## gaseous IrF3Cl⁺, singlet, cation of: chlorotrifluoroiridium
B2GP-PLYP-D3(BJ)//ωB97X-D3(BJ) results
remark: a ground state's spin is unsure
electronic energy of the triplet state with respect to the singlet state: 0.04 eV
singlet–quintet electronic energy gap (E_quintet − E_singlet): 0.17 eV

## gaseous HfBr2, name: hafnium dibromide
ωB97M-V//ωB97X-D3(BJ) results
remark: spin-contaminated
electronic energy of the triplet state with respect to the singlet state: 0.54 eV

## gaseous WF3(NH2), name: amidotrifluorotungsten
r2SCAN-D4//ωB97X-D3(BJ) results
electronic energy of the triplet state with respect to the singlet state: 0.22 eV

## gaseous Pd(OH)⁻, singlet, anion of: hydroxopalladium
ωB97M-V//ωB97X-D3(BJ) results
electronic energy of the triplet state with respect to the singlet state: 0.48 eV

## gaseous Mo(PhEt)(CO)2, name: dicarbonyl(ethylbenzene)molybdenum
B2GP-PLYP-D3(BJ)//ωB97X-D3(BJ) results
electronic energy of the triplet state with respect to the singlet state: 0.59 eV

## gaseous Ir(iPr-amd), name: (N,N'-diisopropylacetamidinato)iridium
ωB97M-V//ωB97X-D3(BJ) results
electronic energy of the triplet state with respect to the singlet state: 0.25 eV

## gaseous W(NtBu)(NMe2)⁺, singlet, cation of: (tert-butylimido)(dimethylamido)tungsten
B2GP-PLYP-D3(BJ)//ωB97X-D3(BJ) results
remark: a ground state's spin is unsure
electronic energy of the triplet state with respect to the singlet state: 0.22 eV

## gaseous CrOCl3⁺, singlet, cation of: trichlorooxochromium
ωB97M-V//ωB97X-D3(BJ) results
electronic energy of the triplet state with respect to the singlet state: 0.67 eV